First-principles data

## Sc5MgAu6 (Immm)
r2SCAN meta-GGA results
mean atomic volume: 19.1 Å^3/atom